First-principles data

crystal, symmetry, method, result
SrCd2Ge2, I4/mmm, r2SCAN, logarithmic mean energy of the phonons that couple in r2SCAN 7.2 meV; London penetration depth without defects in r2SCAN 75 nm; coherence length without defects in r2SCAN 47 nm; spread of the superconducting gap over the Fermi surface in r2SCAN 30 %; product of λ and the phonons' mean square energy in r2SCAN 138 meV²
PtZnGe, P4_2/mmc, r2SCAN, logarithmic mean energy of the phonons that couple in r2SCAN 6.9 meV; London penetration depth without defects in r2SCAN 45 nm; coherence length without defects in r2SCAN 178 nm; spread of the superconducting gap over the Fermi surface in r2SCAN 16 %; product of λ and the phonons' mean square energy in r2SCAN 117 meV²
Ca2AgAl7, P4mm, r2SCAN, logarithmic mean energy of the phonons that couple in r2SCAN 20.1 meV; product of λ and the phonons' mean square energy in r2SCAN 151 meV²
Ba2Cd, I4/mmm, r2SCAN, logarithmic mean energy of the phonons that couple in r2SCAN 6.6 meV; London penetration depth without defects in r2SCAN 68 nm; coherence length without defects in r2SCAN 4094 nm; product of λ and the phonons' mean square energy 21 meV²